Computed values

crystal; space group; case; method; remark; energy relative to the Cm order with 50% unlike pairs [meV/atom]
ordered Sn₀.₁₈₇₅Si₀.₃₁₂₅Ge₀.₅; #8; Cm order with 29% unlike pairs; revTPSS; doubtful: it includes the strain energy of another functional's geometry; 8.101
GaAlN2; Cm; Cm order with 56% unlike pairs; optB88-vdW; doubtful: it includes the strain energy of another functional's geometry; -1.408
MgCdZnO3; P1; Cm order with 56% unlike pairs; SevenNet-l3i5 (machine-learned potential); -; -20.38
ordered WS₁.₂₅Se₀.₇₅; #8; Cm order with 25% unlike pairs; LDA; doubtful: it includes the strain energy of another functional's geometry; 4.754